First-principles data

Crystal & Space group & Method & Result \\
\hline
BiSb$_{2}$Te$_{3}$ & No. 164 & r²SCAN+rVV10 & Λ at κ$_{cum}$/κ$_{L}$ = 0.5 (r2SCAN phonon BTE, 300 K) 11.7 nm; Γ$_{4ph}$/Γ$_{total}$ of heat-carrying phonons at 300 K (r2SCAN, BTE) 11.3 % \\
B-phase VO$_{2}$ & - & DFT (r2SCAN) & Λ at κ$_{cum}$/κ$_{L}$ = 0.5 (r2SCAN phonon BTE, 300 K) 38.4 nm; Γ$_{4ph}$/Γ$_{total}$ of heat-carrying phonons at 300 K (r2SCAN, BTE) 7.8 %; increase in κ$_{L}$ from natural abundance to isotopically pure at 300 K in r2SCAN 0.04 % \\
AgSeO4 & C2/c & DFT (r2SCAN) & Λ at κ$_{cum}$/κ$_{L}$ = 0.5 (r2SCAN phonon BTE, 300 K) 19.3 nm; Γ$_{4ph}$/Γ$_{total}$ of heat-carrying phonons at 300 K (r2SCAN, BTE) 24.2 % \\
MnSnF$_{6}$ & No. 148 & r²SCAN+rVV10 & Λ at κ$_{cum}$/κ$_{L}$ = 0.5 (r2SCAN phonon BTE, 300 K) 13.4 nm; Γ$_{4ph}$/Γ$_{total}$ of heat-carrying phonons at 300 K (r2SCAN, BTE) 15.0 % \\
Rb2InGe4As7 & Cm & r²SCAN+rVV10 & Λ at κ$_{cum}$/κ$_{L}$ = 0.5 (r2SCAN phonon BTE, 300 K) 14.5 nm; Γ$_{4ph}$/Γ$_{total}$ of heat-carrying phonons at 300 K (r2SCAN, BTE) 12.0 % \\
FeIrBr$_{6}$ & No. 163 & r²SCAN+rVV10 & Λ at κ$_{cum}$/κ$_{L}$ = 0.5 (r2SCAN phonon BTE, 300 K) 25.9 nm; Γ$_{4ph}$/Γ$_{total}$ of heat-carrying phonons at 300 K (r2SCAN, BTE) 7.4 % \\
MgCr2S4 & Fd-3m & DFT (r2SCAN) & Λ at κ$_{cum}$/κ$_{L}$ = 0.5 (r2SCAN phonon BTE, 300 K) 141.0 nm; Γ$_{4ph}$/Γ$_{total}$ of heat-carrying phonons at 300 K (r2SCAN, BTE) 4.5 % \\
SmMnSbO & No. 129 & DFT (r2SCAN) & Λ at κ$_{cum}$/κ$_{L}$ = 0.5 (r2SCAN phonon BTE, 300 K) 22.8 nm; Γ$_{4ph}$/Γ$_{total}$ of heat-carrying phonons at 300 K (r2SCAN, BTE) 8.5 % \\
Pt$_{2}$Se$_{3}$ & No. 166 & r²SCAN+rVV10 & Λ at κ$_{cum}$/κ$_{L}$ = 0.5 (r2SCAN phonon BTE, 300 K) 80.5 nm \\
BaNb$_{4}$O$_{10}$ & No. 1 & DFT (r2SCAN) & Λ at κ$_{cum}$/κ$_{L}$ = 0.5 (r2SCAN phonon BTE, 300 K) 13.0 nm; Γ$_{4ph}$/Γ$_{total}$ of heat-carrying phonons at 300 K (r2SCAN, BTE) 3.8 % \\
NiNbO$_{4}$ & No. 109 & DFT (r2SCAN) & Λ at κ$_{cum}$/κ$_{L}$ = 0.5 (r2SCAN phonon BTE, 300 K) 22.5 nm; Γ$_{4ph}$/Γ$_{total}$ of heat-carrying phonons at 300 K (r2SCAN, BTE) 9.2 % \\
HgGaSbTe & R3m & r²SCAN+rVV10 & Λ at κ$_{cum}$/κ$_{L}$ = 0.5 (r2SCAN phonon BTE, 300 K) 14.1 nm; Γ$_{4ph}$/Γ$_{total}$ of heat-carrying phonons at 300 K (r2SCAN, BTE) 30.0 % \\
Cu$_{2}$InS$_{3}$ & No. 43 & r²SCAN+rVV10 & Λ at κ$_{cum}$/κ$_{L}$ = 0.5 (r2SCAN phonon BTE, 300 K) 178.0 nm; Γ$_{4ph}$/Γ$_{total}$ of heat-carrying phonons at 300 K (r2SCAN, BTE) 19.8 % \\
InGe$_{2}$Sb & No. 122 & r²SCAN+rVV10 & Λ at κ$_{cum}$/κ$_{L}$ = 0.5 (r2SCAN phonon BTE, 300 K) 281.9 nm; Γ$_{4ph}$/Γ$_{total}$ of heat-carrying phonons at 300 K (r2SCAN, BTE) 20.0 % \\
SrCu$_{3}$Se$_{3}$ & No. 148 & r²SCAN+rVV10 & Λ at κ$_{cum}$/κ$_{L}$ = 0.5 (r2SCAN phonon BTE, 300 K) 21.8 nm; Γ$_{4ph}$/Γ$_{total}$ of heat-carrying phonons at 300 K (r2SCAN, BTE) 30.0 % \\
GeAsTe$_{3}$ & No. 11 & r²SCAN+rVV10 & Λ at κ$_{cum}$/κ$_{L}$ = 0.5 (r2SCAN phonon BTE, 300 K) 7.2 nm; Γ$_{4ph}$/Γ$_{total}$ of heat-carrying phonons at 300 K (r2SCAN, BTE) 11.3 % \\
HgSnAs$_{2}$ & No. 122 & r²SCAN+rVV10 & Λ at κ$_{cum}$/κ$_{L}$ = 0.5 (r2SCAN phonon BTE, 300 K) 8.8 nm; Γ$_{4ph}$/Γ$_{total}$ of heat-carrying phonons at 300 K (r2SCAN, BTE) 39.7 % \\
Hg$_{2}$Ge$_{2}$AsP$_{3}$ & No. 5 & DFT (r2SCAN) & Λ at κ$_{cum}$/κ$_{L}$ = 0.5 (r2SCAN phonon BTE, 300 K) 54.8 nm; Γ$_{4ph}$/Γ$_{total}$ of heat-carrying phonons at 300 K (r2SCAN, BTE) 20.6 % \\
HgCrTeO$_{6}$ & No. 15 & DFT (r2SCAN) & Λ at κ$_{cum}$/κ$_{L}$ = 0.5 (r2SCAN phonon BTE, 300 K) 19.8 nm; Γ$_{4ph}$/Γ$_{total}$ of heat-carrying phonons at 300 K (r2SCAN, BTE) 9.2 % \\
foordite (SnNb$_{2}$O$_{6}$) & - & DFT (r2SCAN) & Λ at κ$_{cum}$/κ$_{L}$ = 0.5 (r2SCAN phonon BTE, 300 K) 13.6 nm; r2SCAN-BTE orientationally averaged lattice thermal conductivity at 300 K in the isotopically pure limit 2.48 W m-1 K-1; Γ$_{4ph}$/Γ$_{total}$ of heat-carrying phonons at 300 K (r2SCAN, BTE) 14.6 % \\
GeSiTe$_{3}$ & No. 162 & r²SCAN+rVV10 & Λ at κ$_{cum}$/κ$_{L}$ = 0.5 (r2SCAN phonon BTE, 300 K) 30.8 nm; Γ$_{4ph}$/Γ$_{total}$ of heat-carrying phonons at 300 K (r2SCAN, BTE) 6.4 % \\
hexagonal GdInO$_{3}$ & - & DFT (r2SCAN) & Λ at κ$_{cum}$/κ$_{L}$ = 0.5 (r2SCAN phonon BTE, 300 K) 138.1 nm; Γ$_{4ph}$/Γ$_{total}$ of heat-carrying phonons at 300 K (r2SCAN, BTE) 3.4 % \\
Y2Sc2Ga2O & I4/mmm & DFT (r2SCAN) & Λ at κ$_{cum}$/κ$_{L}$ = 0.5 (r2SCAN phonon BTE, 300 K) 41.5 nm; Γ$_{4ph}$/Γ$_{total}$ of heat-carrying phonons at 300 K (r2SCAN, BTE) 8.9 % \\
rock-salt CdO & - & DFT (r2SCAN) & Λ at κ$_{cum}$/κ$_{L}$ = 0.5 (r2SCAN phonon BTE, 300 K) 60.2 nm; Γ$_{4ph}$/Γ$_{total}$ of heat-carrying phonons at 300 K (r2SCAN, BTE) 22.1 % \\
HgInAsSe & No. 160 & DFT (r2SCAN) & Λ at κ$_{cum}$/κ$_{L}$ = 0.5 (r2SCAN phonon BTE, 300 K) 13.0 nm; Γ$_{4ph}$/Γ$_{total}$ of heat-carrying phonons at 300 K (r2SCAN, BTE) 34.1 % \\
InGeTe & No. 166 & r²SCAN+rVV10 & Λ at κ$_{cum}$/κ$_{L}$ = 0.5 (r2SCAN phonon BTE, 300 K) 85.8 nm; Γ$_{4ph}$/Γ$_{total}$ of heat-carrying phonons at 300 K (r2SCAN, BTE) 17.1 % \\
In$_{2}$SbAs & No. 122 & r²SCAN+rVV10 & Λ at κ$_{cum}$/κ$_{L}$ = 0.5 (r2SCAN phonon BTE, 300 K) 422.4 nm; Γ$_{4ph}$/Γ$_{total}$ of heat-carrying phonons at 300 K (r2SCAN, BTE) 18.5 % \\
AlAsO$_{3}$ & No. 148 & r²SCAN+rVV10 & Λ at κ$_{cum}$/κ$_{L}$ = 0.5 (r2SCAN phonon BTE, 300 K) 166.3 nm; r2SCAN-BTE orientationally averaged lattice thermal conductivity at 300 K in the isotopically pure limit 38.32 W m-1 K-1; Γ$_{4ph}$/Γ$_{total}$ of heat-carrying phonons at 300 K (r2SCAN, BTE) 1.9 % \\
ZrSnO$_{3}$ & No. 148 & r²SCAN+rVV10 & Λ at κ$_{cum}$/κ$_{L}$ = 0.5 (r2SCAN phonon BTE, 300 K) 117.2 nm; r2SCAN-BTE orientationally averaged lattice thermal conductivity at 300 K in the isotopically pure limit 11.01 W m-1 K-1; Γ$_{4ph}$/Γ$_{total}$ of heat-carrying phonons at 300 K (r2SCAN, BTE) 5.7 % \\
In$_{6}$Se$_{7}$ & No. 11 & r²SCAN+rVV10 & Λ at κ$_{cum}$/κ$_{L}$ = 0.5 (r2SCAN phonon BTE, 300 K) 4.2 nm; Γ$_{4ph}$/Γ$_{total}$ of heat-carrying phonons at 300 K (r2SCAN, BTE) 15.3 % \\
Y$_{2}$SiSe & No. 141 & DFT (r2SCAN) & Λ at κ$_{cum}$/κ$_{L}$ = 0.5 (r2SCAN phonon BTE, 300 K) 63.4 nm; Γ$_{4ph}$/Γ$_{total}$ of heat-carrying phonons at 300 K (r2SCAN, BTE) 10.6 % \\
TlAgCdTe$_{3}$ & No. 8 & r²SCAN+rVV10 & Λ at κ$_{cum}$/κ$_{L}$ = 0.5 (r2SCAN phonon BTE, 300 K) 61.5 nm; Γ$_{4ph}$/Γ$_{total}$ of heat-carrying phonons at 300 K (r2SCAN, BTE) 36.1 % \\